At the PBEsol level, neutral P on the Ga site (P_Ga) (next to 2 N and 2 P) in monoclinic Ga3Al3NP5 (space group Cm, #8) (36-atom cell, from the pure elements) (remark: doubtful: it includes the strain energy of another functional's geometry) shows a formation energy of 1.47 eV.

According to PET-OMAD-S (machine-learned potential), neutral P on the Zn site (P_Zn) in tetragonal Zn4ZrP2As2 (space group P4/mmm, #123) (36-atom cell, from the pure elements) has a formation energy of 0.68 eV.

At the revPBE level, neutral Te on the Ga site (Te_Ga) in rock-salt gallium telluride (32-atom cell, Ga-rich) (remark: doubtful: it includes the strain energy of another functional's geometry) shows a formation energy of 1.60 eV.

At the r2SCAN level, a neutral S-site vacancy (V_S) in rhombohedral Zn2SSe (space group R3m, #160) (28-atom cell, from the pure elements) shows a formation energy of 4.13 eV.

According to r2SCAN, a neutral Cd-site vacancy (V_Cd) in wurtzite cadmium selenide (space group P6_3mc, #186) (36-atom cell, Cd-rich) has a formation energy of 3.86 eV.

According to MACE-MPA-0 (machine-learned potential), a neutral O-site vacancy (V_O) (site 4 of 5) in monoclinic In2GeSiO7 (space group Cm, #8) (33-atom cell, from the pure elements) has a formation energy of 5.17 eV.

According to LDA, a neutral Ga-site vacancy (V_Ga) in monoclinic In2GaN3 (space group C2/m, #12) (under +2.25% of biaxial strain in the (10-10) plane ({211} on the underlying cubic axes), 24-atom cell, from the pure elements) has a formation energy of 5.09 eV.

According to PBEsol, a neutral Ge-site vacancy (V_Ge) (site 6 of 7) in trigonal SnGe7 (space group P3m1, #156) (32-atom cell, Sn-rich) (remark: doubtful) has a formation energy of 2.27 eV.